First-principles data

We ran rev-vdW-DF2 on one magnesium atom incorporated on the silicon sublattice of TiSi at 5.0 Å below the Si/Ti-terminated (210) face (axes b < c < a) and found that its height of Mg above the clean surface's top atoms is -4.95 Å, its displacement of Mg from the lattice site is 0.17 Å, its distance from Mg to the nearest Si is 2.49 Å, its distance from Mg to the nearest Ti is 2.61 Å, its Bader charge of Mg is 1.15 e and its largest displacement of a host atom is 0.22 Å.